Simulation summary

Experimentally, unstrained GeO2 (rutile, P42/mnm) has a band gap of 4.68 eV. We ran DD-RSH-CAM on β-cristobalite-type GeO2 in I-42d (+3% biaxial strain in the (001) plane) and found that its calculated lowest direct bandgap is 8.627 eV.